DFT results

With DFT (PBE), we obtain for NiPdLaGe$_{2}$ [#129] a magnetic moment of 0.00 μB/atom.